Calculated properties

Compound & Space group & Theory & Result \\
\hline
XeN2O4F2 & P-1 & SCAN+rVV10 & E_form -0.35 eV atom⁻¹ \\
Zn₆Te₅S & I222 & r²SCAN & electron band mass 0.10 m_e \\